Calculations on CsCdInP2 [C2/m] with DFT-HSE06 yield a theoretical band gap of 1.23 eV.
Calculations on the (100) facet of GaZnCuIr [I-4m2] (5.7 Å slab) with r²SCAN+SOC yield a theoretical band gap of 0.00 eV.
With r²SCANh, we obtain for HgZn3Se2Te2 [Cm] a theoretical band gap of 1.46 eV.
With r²SCAN+D3(BJ)+SOC, we obtain for the (110) facet of AlCu2Ag [P4mm] (4.3 Å slab) a theoretical band gap of 0.00 eV.
Calculations on ZnCo3 [P-6m2] with r²SCAN+rVV10 yield a theoretical band gap of 0.00 eV.
Calculations on V8In [C2/m] with GAM yield a theoretical band gap of 0.00 eV.
With HISS, we obtain for the (110) surface of HfZrGa2 [I41md] (5.4 Å film) a theoretical band gap of 0.00 eV.
With DFT-r2SCAN, we obtain for the (010) facet of Ga2Co [Cmcm] (12.6 Å slab) a theoretical band gap of 0.00 eV.
With r²SCAN+rVV10, we obtain for GaReSi [P4/nmm] a theoretical band gap of 0.35 eV.
Calculations on the (110) facet of Au3PdHf2 [P4mm] (9.9 Å slab) with DFT-PBEsol yield a theoretical band gap of 0.00 eV.
With HISS, we obtain for a (110) surface slab of Ir8Ru (approximately 12 Å thick, {100} in cubic notation) a theoretical band gap of 0.00 eV.
With PBEsol+DMFT, we obtain for the (100) surface of NiSeO3 [Pnma] (8.8 Å film) (remark: not the ground state) a theoretical band gap of 4.41 eV.